At the r2SCAN+rVV10 with HSE06 band edges level, the hexagonal NbN(10-10)/MgTe2O5(010) contact (remark: this method failed a lab check: a barrier's change between two metals on one substrate) shows an Ec − EF at the interface of 2.07 eV and an EF − Ev at the interface of 1.20 eV.
At the r2SCAN+rVV10 level, DyNiSb(110) covered by CoSi(110) (remark: this method failed a lab check: work of separation) shows an interfacial work of separation of 2.81 J m⁻².
At the r2SCAN with HSE06 band edges level, YRh2 on AlSb(001) (remark: this method failed its lab check) shows an Ec − EF at the interface of 0.71 eV and an EF − Ev at the interface of 0.86 eV.
At the DFT (r2SCAN) level, In_Ga at the NiAl(001)/GaAs(001) interface (1.56×10¹⁴ per cm²) (remark: an idealized interface; this method failed its lab check on Si and Ge) shows a segregation energy from bulk GaAs of -0.09 eV and a ΔSBH for electrons (doped − undoped) of -0.01 eV.
According to r2SCAN with HSE06 band edges, the interface between La5Si3 and N-terminated diamond(001) (remark: this method failed its lab check) has an Ec − EF at the interface of 3.44 eV and an EF − Ev at the interface of 1.86 eV.
At the r2SCAN+rVV10 with HSE06 band edges level, an AgGaS2(101)/Ge(110) stack shows a barrier height for holes going from the film to the substrate of -1.58 eV and a barrier height for electrons going from the substrate to the film of 0.02 eV.
At the r2SCAN+rVV10 level, CdBr2(0001) [4H polytype] covered by Ac(111) (remark: this method failed a lab check: work of separation) shows an interfacial work of separation of 0.79 J m⁻².
At the DFT (r2SCAN) level, SiO2/Si(111):Sb_Si, interface site, abrupt model (1.95×10¹⁴ per cm²) (remark: a nearly equal site gives another shift; an idealized interface; this method failed its lab check) shows a ΔE_seg (bulk Si → interface) of -0.04 eV.
According to r2SCAN+rVV10, Zr2N2S(10-10) covered by Cu(110) has a minimum distance across the interface d_min of 1.99 Å and a dipole potential step across the interface of 0.10 eV.
According to r2SCAN+rVV10, the rhombohedral trifluoride-structured AlF3(11−20)–La(111) interface has an interfacial distance of 1.56 Å.
At the DFT (r2SCAN) level, the interface between PtSi and Si(111), with Te segregation shows a specific interface energy γi of 0.92 J m⁻².
According to r2SCAN+rVV10 with HSE06 band edges, a Sc2Te3(001)/rhombohedral InSe(0001) stack has a barrier height for holes going from the film to the substrate of 1.27 eV and a barrier height for electrons going from the substrate to the film of 0.48 eV.